the reaction Ir(CH2CHCH2)3* → Ir(CH2CHCH2)2* + CH2CHCH2* on Ir(111) precovered with 5.6 NH per nm², 1.61 nm² cell | rev-vdW-DF2 (remark: this method missed its lab check on clean surfaces' barriers; the layer has a lower arrangement that the search missed; the search may have missed a lower arrangement of the layer; no saddle, and the path may rise further) | energy of the proposed path's top above the adsorbed reactant: 0.76 eV
fragmentation of adsorbed AlH(CH3)2Cl into AlH(CH3)Cl and CH3 adspecies on Al-terminated NiAl(100) | rev-vdW-DF2 (remark: this method missed its lab check; a bond is so stretched that an adsorbate may be little more than its pieces; the path may not begin at the reactant's pose; no saddle, as the path falls straight to the products; the top lies below the separated reactants or products) | energy of the proposed path's top above the adsorbed reactant: -0.03 eV